Simulation summary

TiHf5C6 [P-3m1, No. 164], vanadium-on-Hf substitution (site 3 of 3), 1 out of 20 by PBEsol => D(E) averaged from about 0.4 eV below to about 0.4 eV above EF 0.178 states/eV per atom
Mo3W5 [Pmm2, No. 25], neutral Mo vacancy (next to 2 Mo and 6 W), supercell size: 32 atoms by r2SCAN => D(E) averaged from about 0.4 eV below to about 0.4 eV above EF 0.495 states/eV per atom
Ga2RuSc4Mg [R-3m, No. 166] by r²SCAN+rVV10 => D(E) averaged from about 0.4 eV below to about 0.4 eV above EF 0.421 states/eV per atom
HfSc4N5 [Immm, No. 71] by TM => D(E) averaged from about 0.4 eV below to about 0.4 eV above EF 0.140 states/eV per atom
InAu2Ca [Fm-3m, No. 225] by PBEsol => D(E) averaged from about 0.4 eV below to about 0.4 eV above EF 0.365 states/eV per atom
Zr2Ni2Ge3 [P21/m, No. 11], Au-on-Ni substitution, 1 out of 8 by HISS => D(E) averaged from about 0.4 eV below to about 0.4 eV above EF 0.274 states/eV per atom
Al7Cu [Fm-3m, No. 225], neutral Al vacancy (next to 10 Al and 2 Cu), supercell size: 64 atoms by HSE06 => D(E) averaged from about 0.4 eV below to about 0.4 eV above EF 0.330 states/eV per atom
NiCu2Al4 [I4/mmm] by HSE06 => D(E) averaged from about 0.4 eV below to about 0.4 eV above EF 0.181 states/eV per atom
Sn3AgPd5 [P63/mcm, No. 193] by r²SCAN+rVV10 => D(E) averaged from about 0.4 eV below to about 0.4 eV above EF 0.319 states/eV per atom
HgAgNb3 [Fmm2, No. 42] by LDA => D(E) averaged from about 0.4 eV below to about 0.4 eV above EF 0.627 states/eV per atom
PtCo3Ti4 [C2/m, No. 12] by r2SCAN (remark: doubtful) => D(E) averaged from about 0.4 eV below to about 0.4 eV above EF 0.805 states/eV per atom, spin polarisation near the Fermi level 43.92 %, largest on-site spin moment 1.582 μB
Pd2AuSe3 [P-3m1], Sb substituting for Au, 1 in 6 by rev-vdW-DF2 => D(E) averaged from about 0.4 eV below to about 0.4 eV above EF 0.287 states/eV per atom